Compound	Functional	Remark	Result
Fm-3m Pb(100) on I-42d SiO2(001)	r²SCAN+rVV10	-	shortest interfacial contact distance 2.41 Å
orthorhombic chromium monoboride (010)/tetragonal CZTSe(100)	r²SCAN+rVV10	this method failed a lab check: work of separation	work of separation (WoS) 2.48 J/m^2